First-principles data

Formula  Space group  Case  Functional  Computed direct band gap [eV]
AuGaSe₂  P4₂/m, #84  ε_biax = +1% in the (110) plane  SCAN0  4.608
Cd₃MgSeTe₃  Pmm2, #25  -  RS-DDH  1.898
In₂Al₅Sb₇  R3m, #160  -  DFT (LDA)  0.574
BaMg2Sb2O8  R-3  on the lattice of BaMg2As2O8  evGW@r²SCAN  5.474